Crystal  Symmetry  System  Theory  Remark  Magnetic moment [μ_B/atom]  observed
Ru2RhCo  Pmm2  -  PBEsol  -  0.00  -
fcc Fe  Fm-3m  -  PBEsol  not the ground state  0.95  Fe (fcc, Fm-3m): saturation moment per atom 2.5 μB (film, metastable fcc, epitaxial, high-spin, lattice constant 3.65 A)
intermetallic Co2AgCu3  Pm  on the lattice of Pt2AgCu3  RPBE  -  0.59  -
intermetallic AgNi2Al  P3m1  -  r²SCAN  -  0.27  -
Nb4CrCN4  R3m  -  HSE06  -  0.20  -
CaCo3Ge4O12  C2  -  PBE+U  -  0.45  -
intermetallic MnFeCo4Ni2  P3m1  +1% biaxial strain in the (0001) plane  r²SCAN  -  1.81  -
ReSTe  P-6m2  -  PBEsol  -  0.00  -